Computed values

## In-Ga-O in the amorphous phase (In:Ga at. ratio 1:1), O atom (bonded to 1 In and 2 Ga; 3.75 Å from the defect) at an O vacancy (charge +2; the missing O was bonded to 3 In; nearest metals In at 2.7 Å, In at 2.7 Å, Ga at 2.8 Å, In at 2.9 Å and In at 3.2 Å)
r2SCAN results
remark: not checked against measurements; a learned potential made the glass; without the cell's charged background, about 0.2 eV higher per unit of positive charge; with the core hole its sign may differ
O 1s binding energy shift without final-state effects, relative to the O average in the defect-free film: 0.07 eV
change in the atom's initial-state O 1s binding energy on introducing the defect: 0.12 eV

## Ga-Zn-O in the amorphous phase (Ga:Zn at. ratio 2:1), O atom (bonded to 2 Ga; 2.71 Å from the defect) at an O vacancy with one H 2.8 Å away (charge -1; as H on metal; the missing O was bonded to 2 Ga and 1 Zn; the metals nearest to the vacant site are Ga at 1.5 Å, Ga at 1.5 Å, Zn at 2.6 Å, Ga at 3.5 Å and Zn at 3.5 Å)
r2SCAN results
remark: not checked against measurements; a learned potential made the glass; metals trap two of the electrons; without the cell's charged background, about 0.2 eV higher per unit of positive charge; with the core hole its sign may differ
O 1s binding energy shift without final-state effects, relative to the O average in the defect-free film: -1.13 eV
change in the atom's initial-state O 1s binding energy on introducing the defect: -0.47 eV

## amorphous InGaZnO_x (In/Ga/Zn molar ratio 1/4/1), O atom (bonded to 2 Ga and 1 Zn; 3.33 Å from the defect) at an O vacancy (charge +2; the missing O was bonded to 3 Ga; nearest metals Ga at 2.3 Å, Ga at 2.3 Å, Ga at 2.9 Å, Zn at 3.0 Å and Ga at 3.0 Å)
r2SCAN results
remark: not checked against measurements; a learned potential made the glass; includes a lasting rearrangement of the glass; without the cell's charged background, about 0.2 eV higher per unit of positive charge; with the core hole its sign may differ
O 1s binding energy shift without final-state effects, relative to the O average in the defect-free film: -0.04 eV
change in the atom's initial-state O 1s binding energy on introducing the defect: -0.23 eV

## In-Ga-O in the amorphous phase (In:Ga at. ratio 1:2), O atom (bonded to 2 In and 2 Ga; 3.69 Å from the defect) at an O vacancy (charge +2; the missing O was bonded to 1 In and 2 Ga; nearest metals Ga at 2.1 Å, In at 2.1 Å, Ga at 2.2 Å, Ga at 2.6 Å and Ga at 3.4 Å)
r2SCAN results
remark: not checked against measurements; a learned potential made the glass; without the cell's charged background, about 0.2 eV higher per unit of positive charge; with the core hole its sign may differ
O 1s binding energy shift without final-state effects, relative to the O average in the defect-free film: 0.56 eV
change in the atom's initial-state O 1s binding energy on introducing the defect: 0.30 eV

## amorphous InGaZnO_x (In/Ga/Zn molar ratio 5/1/6), O atom (bonded to 3 In and 1 Zn; 2.98 Å from the defect) at an O vacancy with one H 3.3 Å away (charge -1; as H on metal; the missing O was bonded to 2 In and 2 Zn; the metals nearest to the vacant site are In at 1.6 Å, Zn at 1.8 Å, Zn at 2.0 Å, Zn at 2.3 Å and Zn at 3.6 Å)
r2SCAN results
remark: not checked against measurements; a learned potential made the glass; it may ionize in a larger cell; metals trap two of the electrons, and in HSE06 such forms are almost never as stable as charge +1; without the cell's charged background, about 0.2 eV higher per unit of positive charge; with the core hole its sign may differ
O 1s binding energy shift without final-state effects, relative to the O average in the defect-free film: 0.24 eV
change in the atom's initial-state O 1s binding energy on introducing the defect: 0.06 eV

## InGaZnO₄ quenched into the amorphous state at 3 K ps⁻¹, O atom (bonded to 2 In and 1 Zn; 3.64 Å from the defect) at an O vacancy with one H 4.4 Å away (charge +1; as H on metal; the missing O was bonded to 2 Ga and 1 Zn; the metals nearest to the vacant site are Ga at 1.8 Å, Ga at 2.0 Å, Zn at 2.7 Å, Zn at 2.9 Å and Zn at 3.2 Å)
r2SCAN results
remark: not checked against measurements; a learned potential made the glass; without the cell's charged background, about 0.2 eV higher per unit of positive charge; with the core hole its sign may differ
O 1s binding energy shift without final-state effects, relative to the O average in the defect-free film: -0.47 eV
change in the atom's initial-state O 1s binding energy on introducing the defect: 0.18 eV

## Ga-Zn-O in the amorphous phase (Ga:Zn at. ratio 1:1), O atom (bonded to 2 Ga and 1 Zn; 3.00 Å from the defect) at an O vacancy (charge 0; the missing O was bonded to 2 Ga and 1 Zn; nearest metals Ga at 1.6 Å, Zn at 1.7 Å, Ga at 2.8 Å, Zn at 3.0 Å and Ga at 3.2 Å)
r2SCAN results
remark: not checked against measurements; a learned potential made the glass; with the core hole its sign may differ
O 1s binding energy shift without final-state effects, relative to the O average in the defect-free film: -0.30 eV
change in the atom's initial-state O 1s binding energy on introducing the defect: -0.22 eV

## In-Ga-O in the amorphous phase (In:Ga at. ratio 1:5), O atom (bonded to 3 Ga; 3.07 Å from the defect) at an O vacancy holding one H (charge -1; as H on metal; the missing O was bonded to 3 Ga; nearest metals Ga at 1.6 Å, Ga at 1.8 Å, Ga at 2.5 Å, Ga at 3.4 Å and Ga at 3.6 Å)
r2SCAN results
remark: not checked against measurements; a learned potential made the glass; metals trap two of the electrons, and in HSE06 such forms are almost never as stable as charge +1; without the cell's charged background, about 0.2 eV higher per unit of positive charge; with the core hole its sign may differ
O 1s binding energy shift without final-state effects, relative to the O average in the defect-free film: 0.13 eV
change in the atom's initial-state O 1s binding energy on introducing the defect: -0.24 eV